Simulation summary

Q: What does rVV10 give for a neutral vacancy on the selenium sublattice (site 2 of 3) in Mo₄Se₃Te₅ [Cm] (24-atom supercell)?
A: The mean radial displacement of the defect's first coordination shell (positive outward) is -0.061 angstrom and the max. displacement of host atoms is 0.093 angstrom.

Task: estimate the PBE result for a neutral vacancy on the scandium sublattice (site 1 of 2) in Sc₂InAl₃N₆ [Amm2] (24-atom supercell).
Answer: mean radial displacement of the defect's first coordination shell (positive outward) 0.074 angstrom and max. displacement of host atoms 0.216 angstrom

Q: What does PBE give for a neutral vacancy on the tin sublattice in SnGe [Fmmm] (biaxial ε∥ = +3% on (001), 36 atoms/cell)?
A: The mean radial displacement of the defect's first coordination shell (positive outward) is -0.028 angstrom and the max. displacement of host atoms is 0.361 angstrom.

Task: estimate the PBEsol result for a neutral P-on-In antisite in InAlPSb [Pmm2] (32-atom cell).
Answer: mean radial displacement of the defect's first coordination shell (positive outward) -0.110 angstrom and max. displacement of host atoms 0.188 angstrom

Q: What does PBEsol give for a neutral vacancy on the fluorine sublattice in Ta₂F [Fmmm] (36-atom supercell)?
A: The mean radial displacement of the defect's first coordination shell (positive outward) is 0.282 angstrom and the max. displacement of host atoms is 0.282 angstrom.

Task: estimate the PBE+D3(BJ) result for a neutral vacancy on the sulfur sublattice (next to 3 Ti) in TiMoS₂Se₂ [P3m1] (24-atom supercell).
Answer: mean radial displacement of the defect's first coordination shell (positive outward) 0.245 angstrom and max. displacement of host atoms 0.586 angstrom

Q: What does PBE+D3(BJ) give for a neutral vacancy on the sulfur sublattice in NbWS₂Te₂ [P-6m2] (24-atom supercell)?
A: The mean radial displacement of the defect's first coordination shell (positive outward) is 0.153 angstrom and the max. displacement of host atoms is 0.427 angstrom.

Q: What does PBEsol give for a neutral vacancy on the tellurium sublattice (next to 4 Hg) in Hg₂MgTe₃ [P3m1] (24-atom supercell)?
A: The mean radial displacement of the defect's first coordination shell (positive outward) is -0.565 angstrom and the max. displacement of host atoms is 3.715 angstrom.

Q: What does PBEsol give for a neutral copper-on-sulfur antisite defect (5-fold site) in covellite CuS [P6₃/mmc] (36-atom supercell)?
A: The mean radial displacement of the defect's first coordination shell (positive outward) is 0.099 angstrom and the max. displacement of host atoms is 0.102 angstrom.

Task: estimate the r2SCAN result for a neutral vacancy on the titanium sublattice in HfZrTiN₃ [P3m1] (24-atom supercell).
Answer: mean radial displacement of the defect's first coordination shell (positive outward) 0.102 angstrom and max. displacement of host atoms 0.107 angstrom

Q: What does LDA give for a neutral titanium-on-germanium antisite defect in Mg₂TiGeO₆ [R3] (40-atom supercell)?
A: The mean radial displacement of the defect's first coordination shell (positive outward) is 0.039 angstrom and the max. displacement of host atoms is 0.062 angstrom.

Q: What does PBEsol give for a neutral vacancy on the tungsten sublattice in beta-WB [Cmcm] (28-atom supercell)?
A: The mean radial displacement of the defect's first coordination shell (positive outward) is -0.065 angstrom and the max. displacement of host atoms is 0.087 angstrom.